* reactant complex of the gas-phase abstraction Ru(EtCp)(dmpd) + CH3 → Ru(cyclo[C(CH2CH2)CHCHCHCH])(dmpd) + CH4, doublet; dmpd: 2,4-dimethylpentadienyl: ωB97X-D3(BJ) distance between the C and H atoms whose bond is broken in the reaction 1.10 angstrom, Mayer bond order of the reaction's scissile C–H bond 0.96, carbon–hydrogen distance for the bond that the reaction forms 2.93 angstrom, C-H Mayer bond order (bond formed by the reaction) 0.00
* C (Fd-3m), interstitial Pt: r2SCAN with HSE06 band edges (remark: a lower state may be missing; not converged with the cell's size) E_ZPL (electron capture, initial charge +1) 3.27 eV, lattice reorganization energy λ (e⁻ capture, initial q = +1) 0.16 eV, ⟨ħω⟩ (e⁻ capture, initial q = +1) 92 meV, HR factor S, lower limit (e⁻ capture, charge state +1) 1.7, classical barrier for electron capture by multiphonon emission at a center of charge +1 15.55 eV, PL FWHM (300 K, electron capture, initial charge +1) 0.29 eV
* a-SiO₂ with a surface OH coverage of 4.1 per nm², reaction O-H* + Hf(NMe2)4 → O-Hf(NMe2)3* + HNMe2 (Hf(NMe2)4 = tetrakis(dimethylamido)hafnium) at a full inhibitor layer of butyl(dimethylamino)dimethylsilane (bound by SiMe2(nBu)(NMe2) + H* → SiC6H15* + C2H7N; 2.1 per nm²), less one molecule per cell,, 1.45 nm² cell: r2SCAN+rVV10 (remark: not checked against measurements; from a constrained structure, not a true saddle; one patch of a glass that a learned potential made; the slab has a lower form) transition-state energy relative to the separated reactants -1.02 eV, activation energy Ea referenced to the adsorbed state 0.10 eV
* vacant O site in amorphous Ga–Zn oxide (Ga:Zn = 5:1), 174-atom sample no. 3: HISS + transition-state theory with r2SCAN prefactors (remark: a learned potential made the glass; not checked against measurements; the highest saddle's energy is only estimated; corrected for the glass's own relaxation) log10 D (cm²/s) at 100 °C, EF at the CBM, with trapping in charge state 0 -37.7, log10 D (cm²/s) at 200 °C, EF at the CBM, with trapping in charge state 0 -29.8, log10 D (cm²/s) at 300 °C, EF at the CBM, with trapping in charge state 0 -24.6, log10 D (cm²/s) at 400 °C, EF at the CBM, with trapping in charge state 0 -20.9
* H interstitial in amorphous In-Ga-O (In:Ga = 1:2), mean over samples, Fermi level at the conduction band minimum, against ½H2: HISS (remark: a learned potential made the glass; not checked against measurements) formation energy at the most stable site in charge state +1 -0.59 eV, defect formation energy at the lowest-energy site (q = -1, only the hydride counted for q = -1) 0.17 eV
* CaMgSi₂O₆ with an amorphous structure, reaction Si-O + H2O → Si-OH + H-O of one molecule with one Si-O bond, at one 1.59 Å bond picked as typical, with the attacked Si bonded to 4 O, and the leaving O to 1 Si and 2 Ca at angles of 129° and 130° to the bond: PBE0-D3(BJ) on r2SCAN+rVV10 geometries (remark: a learned potential made the glass) calculated supercell bandgap at the Γ point prior to insertion of the molecule 6.69 eV, calculated zone-center band gap of the supercell with the intact molecule next to the reaction site 6.64 eV
* Si3Ge (P-4m2) with Te on 12.5% of the Ge sites (1.5×10²¹ cm⁻³), ordered alloy, periodic array of neutral dopants, at the undoped r2SCAN lattice, no spin-orbit coupling: LAK on r2SCAN geometries (remark: not checked against measurements) spectral weight of the unfolded band at the Fermi surface 66 %, tellurium admixture in the band at the Fermi energy 15 %, host band weight on the substitution site before doping (at the Fermi surface) 4.3 %
* AlH(CH₃)₂* dissociation to AlH(CH₃)* and CH₃* on Al–Sc-terminated Al₃Sc(111) with an adlayer of 16.4 Al atoms nm⁻², 1.16 nm² cell: rev-vdW-DF2 (remark: this method puts whole depositions too far uphill; the surface itself rearranges; the layer rearranges into a lower form than its reference; an adsorbed state may be short-lived) ΔEr (each adsorbed species calculated separately) -0.23 eV
* SrIrIn4 (Pmma), r2SCAN structure, axes b < c < a: DFT (r2SCAN) Sharvin conductance per unit area through the (001) plane 0.197 ×10¹⁵ S/m², Sharvin conductance per unit area through the (100) plane 0.207 ×10¹⁵ S/m², Sharvin conductance per unit area through the (010) plane 0.297 ×10¹⁵ S/m², Sharvin conductance per unit area through the (110) plane 0.291 ×10¹⁵ S/m², Sharvin conductance per unit area through the (101) plane 0.211 ×10¹⁵ S/m², Sharvin conductance per unit area through the (011) plane 0.286 ×10¹⁵ S/m²
* amorphous phase of In-Ga-Zn-O with 1:1:2 cation stoichiometry, mean spectrum of 8 random O atoms, defect-free, quenched sample 4, 1 eV broadening, energy scale calibrated to ZnO's measured peak: r2SCAN with a full core hole (remark: such values missed their lab check; a learned potential made the glass) X-ray absorption onset E_onset at the O K edge (0.25 Mb criterion) 532.17 eV, intensity-weighted mean energy of the O K-edge absorption (528–548 eV) 538.66 eV, oxygen K-shell absorption peak energy Ep (only peak) 534.7 eV
* TiN(111), with a full layer of O in the places of the next N, and H on one O in three, Xe atom (no bond to the surface) of reacted XeF2 (split into Xe (with no bond to the surface) and 2 × F (on Ti)), coverage 1.08 per nm²: r2SCAN ΔSCF on r2SCAN+rVV10 geometries (remark: not checked against measurements; an idealized termination; other products may be lower; the hole is probably overscreened in this small cell) EB(Xe 3d5/2) + Φ(adsorbate-free surface) − EB(Xe 3d5/2 of Xe bonded to 2 F in gas-phase XeF₂) -4.75 eV, core-hole relaxation component of the xenon 3d5/2 binding energy shift relative to Xe bonded to 2 F in an isolated XeF₂ molecule, vacuum-aligned by adding the work function of the adsorbate-free slab -1.09 eV
* a Si dangling bond (backed by three N) near the interface of SiO2 on Si3N4, 6.8 Å into the amorphous Si3N4 from interface 1, Fermi level at the VBM of amorphous Si3N4, against H2 molecules: HISS (remark: one site in one model; a lower state of another sort isn't counted; not checked against measurements) formation energy starting from the H-saturated site, charge state q = -1 5.56 eV